MnFePtNi5 (space group Pmm2) by PET-OMat-S (machine-learned potential) -> arithmetic mean of the Voigt and Reuss shear moduli 92.80 GPa, Young's modulus (Voigt–Reuss–Hill average) 235.7 GPa, Voigt-Reuss-Hill Poisson ratio ν_VRH 0.270, vL (polycrystal) 5.299 km/s, transverse elastic wave velocity in the polycrystal 2.974 km/s, ΘD (elastic) 432.1 K
TiPtS4 (space group P2/m) by PBE+D3(BJ) -> arithmetic mean of the Voigt and Reuss shear moduli 28.91 GPa, Young's modulus (Voigt–Reuss–Hill average) 71.33 GPa, Voigt-Reuss-Hill Poisson ratio ν_VRH 0.234